## C10H20F2N2O2Si2 in P21/c
HSE results
computed band gap: 6.2 eV

## KCaGeBr5 in C2/c
r²SCAN results
r2SCAN gap without the coupling: 3.47 eV

## Na2Ti3O7-type lithium trititanate
r²SCAN results
elastic constant (C11): 113 GPa
elastic constant (C12): 86.9 GPa
elastic constant (C13): 45.4 GPa
elastic constant (C22): 271 GPa
elastic constant (C23): 94.4 GPa
elastic constant (C33): 207 GPa

## Mn2CrGa in P4/mmm
r²SCAN results
colour CIELAB (L*): 74
colour CIELAB (a*): 4
colour CIELAB (b*): 4
colour CIELAB (C*): 6

## Hf4NiGe in I422
r²SCAN results
electrons per atom (filled shells, Hf 5d): 3.1
band centre from the Fermi level (filled shells, Hf 5d): -1.73 eV
electrons per atom (filled shells, Ni 3d): 8.8
band centre from the Fermi level (filled shells, Ni 3d): -2.28 eV
electrons per atom (filled shells, Ge 4s): 1.3
band centre from the Fermi level (filled shells, Ge 4s): -9.36 eV

## Hf2FeZn in P4/mmm
r²SCAN results
mean interband ε2 from 800 to 2500 nm: 25

## NbIr4Al5 in P4/mmm
r²SCAN results
field gradient Vzz (Nb): 7.09 ×10²¹ V/m²
field gradient's asymmetry (Nb): 0.00
quadrupole coupling size (Nb): 54.9 MHz
highest NQR line (Nb): 9.14 MHz

## Ba2Cu2Cm2Ti2O11 in P4/mmm
r²SCAN results
energy above hull: 13 meV/atom
cohesive energy: 6.03 eV/atom
density: 8.06 g/cm³
net moment: 0.00 μB per formula unit
formation energy with spin-orbit coupling: -2.858 eV/atom